LAK ΔSCF on r²SCAN geometries gives an O atom (neighbours Ga at 1.84 Å (which has 4 O), Zn at 1.94 Å (4 O), In at 2.08 Å (5 O); 3.46 Å from the defect) at an O vacancy (charge +2; the missing O was bonded to 3 In and 1 Zn; nearest metals Zn at 2.1 Å, In at 2.5 Å, In at 2.8 Å, In at 2.9 Å and Zn at 3.2 Å) in a-InGaZnO (In:Ga:Zn = 5:1:3) (remark: not checked against measurements; a learned potential made the glass; includes a lasting rearrangement of the glass; without the cell's charged background, about 0.2 eV higher per unit of positive charge) a ΔEB(O 1s) with respect to the pristine-film O average of 0.64 eV.
HSE06 (partly with r²SCAN force constants) + T-matrix and Boltzmann transport gives antimony replacing zinc (SbZn) in zinc oxide (charge +1, no free-carrier scattering, 1e20 defects/cm³, averaged over directions) (remark: the same calculation in r2SCAN missed its lab check on dopants that give free carriers; the defect's scattering is probably a little low) a lattice thermal conductivity κL at 300 K for a boundary mean free path of 20 nm of 8.41 W/m·K, a lattice thermal conductivity κL at 300 K for a boundary mean free path of 100 nm of 13.3 W/m·K and a lattice thermal conductivity κL at 300 K for a boundary mean free path of 1000 nm of 17.6 W/m·K.
r²SCAN+rVV10 predicts that oxygen vacancy near the a-ZrO2/a-SiO2 interface (0.3 Å into the amorphous ZrO2 from interface 1, total charge 0, reaction: the O vacancy + H2 → 2 H on its cations) (remark: one path at one site in one model; the H2 is bound to the site; may include a change elsewhere in the stack; the reactants have a lower arrangement; not checked against measurements) has an IS energy referenced to the separated reactants, neutral site and gas-phase H2 of 0.35 eV.
LAK on r²SCAN geometries gives a Ga atom (bonded to 4 O; 3.41 Å from the defect) at an O vacancy holding two H (charge 0; as two H on metals; the missing O was bonded to 2 Ga and 1 Zn; nearest metals Ga at 1.7 Å, Ga at 1.9 Å, Zn at 2.0 Å, Zn at 3.8 Å and In at 3.9 Å) in InGaZnO4 (amorphous) (remark: such values missed their lab check; a learned potential made the glass) a ⁷¹Ga quadrupolar coupling constant C_Q of 12.3 MHz.
rev-vdW-DF2 gives an adsorbed iridium cluster of 6 atoms on single-layer MoTe2 (lowest form found, unreacted with the surface) (remark: the same calculation in r2SCAN+rVV10 missed its lab check; rests on an intact structure that is metastable against reacting with the surface) a binding energy per atom relative to isolated adatoms (positive = bound) of 1.41 eV, a reaction energy for cluster(N) → cluster(N−1) + isolated adatom, all adsorbed of 1.80 eV, an E/atom above the bulk metal of 2.65 eV, an energy released per atom on forming the adsorbed cluster from free gas-phase atoms (positive if exothermic) of 5.06 eV, a binding energy relative to separate adsorbed clusters of 4 and 2 atoms (positive if bound) of 3.18 eV and a binding energy relative to separate adsorbed clusters of 3 and 3 atoms (positive if bound) of 3.33 eV.
r²SCAN+rVV10 predicts that trimethylaluminium adsorbed on a full inhibitor layer of bis(dimethylamino)dimethylsilane (bound by SiMe2(NMe2)2 + H* → SiC4H12N* + C2H7N; 2.1 per nm²), less one molecule per cell, on amorphous SiO2 with 4.1×10¹⁴ OH/cm² (1.45 nm² cell) (remark: not checked against measurements; one patch of a glass that a learned potential made; the reference layer relaxed to a lower form; the slab has a lower form) has an energy of molecular adsorption, with negative values meaning bound of -1.19 eV.
r²SCAN+rVV10 gives a three-Ga-backed N dangling-bond trap near the Al2O3-on-GaN(0001) interface (1.1 Å into the GaN from interface 2, the N face, (000-1), of GaN against Al2O3, total charge 0, reaction: N• + H2 → N-H + H) (remark: one path at one site in one model; the start was held apart, and is no minimum; the released atom ends up bonded, not free; not checked against measurements) an energy difference between final and initial states, E_f − Ei of -0.77 eV.
LAK + Landauer transport predicts that N at the asymmetric 52.2° grain boundary (3 -4 0)/(2 -11 10) (Σ75) in fcc Rh (lowest arrangement found, 3.69 solute atoms per nm²) (remark: the same calculation in r2SCAN missed its lab check on pure metals' clean boundaries; the solute changed the boundary's structure; a lower structure may exist) has an excess specific resistance relative to the clean boundary of 0.097 fΩ m², a RA product of 0.499 fΩ m², an average reflection probability R for electrons incident from the (3 -4 0) grain of 54.1 %, an average reflection probability R for electrons incident from the (2 -11 10) grain of 53.7 % and a ballistic Landauer conductance per unit area of 1.080 ×10¹⁵ S/m².
r²SCAN + Landauer transport gives the N-terminated rock-salt TiN(111) / CsCl-type RuAl(110) junction (listed from the bottom up, matched at 10:6 surface cells, strained by up to 1.2%, each crystal's close-packed rows turned from the last one's by 19°) (remark: this method missed its lab check on sharp joins of pure metals; an idealized interface; it has moments that may be an artifact) a RA product of 1.50 fΩ m², an average reflection probability for electrons incident from the lower TiN of 66.2 %, a mean electron reflection probability for incidence from the upper RuAl of 67.4 % and a ballistic Landauer conductance per unit area of 0.4445 ×10¹⁵ S/m².
r²SCAN+rVV10 predicts that the reaction Si-O + H2O → Si-OH + H-O of one molecule with one Si-O bond in p-OSG (SiCOH) with 2 CH3 per 3 Si (cell composition Si27C18O45H54) (at one 1.62 Å bond picked as typical, with the attacked Si bonded to 3 O and 1 C, and the leaving O to 2 Si at an angle of 141° to the bond, at the transition state) (remark: the glass is a bond-switching model) has a QTAIM charge of the attacked Si center of 3.15 e, a leaving O Bader charge of -1.54 e, a Bader charge on the O atom of the molecule of -1.38 e and a Bader effective charge of the H atom that undergoes transfer of 0.66 e.
B2GP-PLYP-D3(BJ)//ωB97X-D3(BJ) predicts that dissociative electron capture by gaseous VH2 to give VH + H⁻ (remark: not checked against measurements) has a thermochemical threshold at 0 K of 1.92 eV.
transition-state theory on ωB97M-V//PBE0-D3(BJ) with Lindemann falloff gives the gas-phase reaction BH2OH → BHO + H2 (remark: this method missed its lab check on main-group rates) a base-10 logarithm of the reaction rate constant in s⁻¹ at 300 °C in N2 at 100 Pa of -9.7.